Simulation summary

1. Cu3 Pd5 in C2/m: r²SCAN minimum nearest-neighbour distance for Pd 2.446 angstrom